Computed values

orthorhombic ScTi₂N₂ [Immm] by r2SCAN → formation energy -1.7 eV per atom
rhombohedral Ta₂V₂C₃ [R-3m] by r2SCAN → bulk modulus 272 GPa
Pt [Fm-3m], (211) surface by r2SCAN+rVV10 → work function 5.7 eV; vs expt.: Pt (fcc, Fm-3m): work function = 5.32 eV
pyrochlore Tb₂Zr₂O₇ by r2SCAN → density 7.01 g/cm³, energy above competing phases 40 meV/atom
Sr8CaAu6 [R-3], no spin by r2SCAN → volume 33 Å³ per atom
zinc-blende BeSe [F-43m] by the study of doping limits (r2SCAN, against HSE06's band edges) → n-type doping limit below the conduction-band bottom 0.39 eV, p-type doping limit above the valence-band top -0.69 eV, higher doping limit 0.39 eV
monoclinic Ta₆Nb₃Mo [P2₁/m] by r2SCAN → density 13.65 g/cm³, energy above competing phases 18 meV/atom, cohesive energy 7.30 eV/atom, states at Fermi level 1.15 per eV per atom
monoclinic MgXe₇I₈F₅₆(10-1) surface [C2/m] by r2SCAN+rVV10 (remark: perhaps lowered by a distortion) → surface energy 0.3 J/m²
rhombohedral Ti₂Mo₂C₃ [R-3m] by r2SCAN → formation energy -0.6 eV per atom
tetragonal NbRu₂Zn(110) surface [P4/mmm] by RPBE → adsorption energy of H by RPBE -0.73 eV
CaHfN2 [I41/amd] by HSE06 → computed least direct gap 1.07 eV, computed band gap with spin-orbit coupling 1.02 eV
monoclinic Tm₂Si₉B₃₆C [Cm] by r2SCAN → density 3.41 g/cm³, energy above competing phases -40 meV/atom
DyGa3 [Pm-3m], (111) surface by RPBE (remark: on (111), next to Dy and Ga) → energy of N2's fragments side by side in RPBE 0.07 eV
rhombohedral Ti₁₁IrB₂₄ [R-3m] by r2SCAN → density 5.28 g/cm³, energy above competing phases 66 meV/atom, cohesive energy 6.73 eV/atom, states at Fermi level 0.21 per eV per atom
hexagonal Zr₅N₆ [P6₃/mcm] by r2SCAN → bulk modulus 212 GPa
orthorhombic Cu₂GeSe₃ by r2SCAN → magnetic moment 0.0 μB per atom
cubic Laves phase Au₂Bi(111) surface by RPBE → adsorption energy of H by RPBE 0.14 eV, adsorption energy of O by RPBE 1.43 eV, adsorption energy of H less that of O by RPBE -1.29 eV
BiIn4Se3 [I4/mmm] by r2SCAN+rVV10 → shear modulus 24 GPa, Young's modulus 64 GPa
tetragonal CuHg₂BSe₄ [I-4] by HSE06 → computed band gap 0.8 eV
monoclinic Cu₂GeO₃ [Cc], Ga substituting for Ge by r2SCAN, against HSE06's band edges → defect's acceptor level, above the valence-band top 0.20 eV, defect's deepest level, from the nearer band edge 0.20 eV, peak of the defect's emission 1.22 eV, defect's classical barrier to capture 2.88 eV
rhombohedral ordered Mg₀.₅Cd₀.₅Te [R3m] by r2SCAN+rVV10 → shear modulus 13 GPa, Young's modulus 36 GPa
monoclinic BiSnSe₂Br [C2/m] by r2SCAN+rVV10 → volume 30 Å³ per atom
trigonal Zr₂CH [P3m1] by r2SCAN → shear modulus 88 GPa, Young's modulus 222 GPa
tetragonal ZrTi₂Ge(111) surface [P4₂/n] by r2SCAN+rVV10 → work function 3.7 eV